Compound, Space group, Case, Functional, Remark, Result
indium gallium zinc oxide, R3m, "Li at the Zn position (LiZn), modeled as ordered, net charge -1 per defect, ignoring phonon scattering by free carriers, mean over all directions", HSE06 (partly with r2SCAN force constants) + T-matrix and Boltzmann transport, "the same calculation in r2SCAN missed its lab check on dopants that give free carriers; the defect's scattering is probably a little low; the real, disordered material conducts heat much less well", defect concentration nd that lowers κL by 10% at 300 K 9.9e+19 cm^-3
4H-SiC, P63mc, "Zn on Si's site, 4H polytype, hexagonal (h) Si site, charge -2, no free-carrier scattering, averaged over directions", r2SCAN + T-matrix and Boltzmann transport, this method missed its lab check on dopants that give free carriers; the defect's scattering is probably a little low, defect concentration nd that lowers κL by 10% at 300 K 3.3e+18 cm^-3; defect concentration nd that lowers κL by 50% at 300 K 8.4e+19 cm^-3
C, Fd-3m, "Ag on C's site, neutral, 3 unpaired electrons", r2SCAN + T-matrix and Boltzmann transport, this method missed its lab check; leaves out scattering by the defect's spin or reorientation, defect concentration nd that lowers κL by 10% at 300 K 1.5e+18 cm^-3; defect concentration nd that lowers κL by 50% at 300 K 2.1e+19 cm^-3
zinc-blende gallium phosphide, -, "Sb at the P position (SbP), zero net charge", PBEsol (partly with r2SCAN force constants) + T-matrix and Boltzmann transport, the same calculation in r2SCAN missed its lab check, defect concentration nd that lowers κL by 10% at 300 K 1.7e+18 cm^-3; defect concentration nd that lowers κL by 50% at 300 K 4.7e+19 cm^-3
zinc-blende boron arsenide, -, "Y at the B position (YB), neutral, Y relaxed off-center, resembling a vacancy-interstitial pair", PBEsol (partly with r2SCAN force constants) + T-matrix and Boltzmann transport, "the same calculation in r2SCAN missed its lab check; from a small supercell, whose images affect the defect strongly", defect concentration nd that lowers κL by 10% at 300 K 3.5e+17 cm^-3; defect concentration nd that lowers κL by 50% at 300 K 3.5e+18 cm^-3
zinc-blende GeSi, F-43m, "Ni interstitial (Ni_i), ordered cell, neutral defect", PBEsol (partly with r2SCAN force constants) + T-matrix and Boltzmann transport, "the same calculation in r2SCAN missed its lab check; the real, disordered material conducts heat much less well; rough, as an atom is too loosely held to be harmonic", defect concentration nd that lowers κL by 10% at 300 K 2.8e+18 cm^-3; defect concentration nd that lowers κL by 50% at 300 K 6.9e+19 cm^-3
ZB gallium arsenide, -, "Zr at the Ga position (ZrGa), +1 charge state, excluding phonon scattering by free carriers", PBEsol (partly with r2SCAN force constants) + T-matrix and Boltzmann transport, "the same calculation in r2SCAN missed its lab check on dopants that give free carriers; the defect's scattering is probably a little low; from a small supercell, whose images affect the defect strongly", defect concentration nd that lowers κL by 10% at 300 K 5.9e+18 cm^-3; defect concentration nd that lowers κL by 50% at 300 K 1.2e+20 cm^-3
β-silicon nitride, P6_3/m, "Ge at the Si position (GeSi), charge state -2, off-site Ge (interstitial–vacancy-like), free-carrier scattering neglected, directionally averaged", PBEsol (partly with r2SCAN force constants) + T-matrix and Boltzmann transport, the same calculation in r2SCAN missed its lab check on dopants that give free carriers; the defect's scattering is probably a little low; may not be converged in the phonon mesh; this method makes the pure crystal's conductivity far too high; a defect's relative effect may be much too large, defect concentration nd that lowers κL by 10% at 300 K 3.7e+18 cm^-3; defect concentration nd that lowers κL by 50% at 300 K 5.6e+19 cm^-3
cubic indium oxide, -, "oxygen vacancies, +2 charge state, excluding phonon scattering by free carriers", HSE06 (partly with r2SCAN force constants) + T-matrix and Boltzmann transport, the same calculation in r2SCAN missed its lab check on dopants that give free carriers; the defect's scattering is probably a little low; the change in the bonds probably reaches beyond the atoms calculated; a lower structure may have been missed; this charge state may not be the stable one, defect concentration nd that lowers κL by 10% at 300 K 7.3e+19 cm^-3